First-principles data

compound  symmetry  system  method  remark  ideal tensile strength (first peak of the true stress) [GPa]
WC  P-6m2  WC-type, uniaxial tension along [10-11], other stress components relaxed  DFT (PBEsol)  the same calculation in r2SCAN missed its lab check  49.6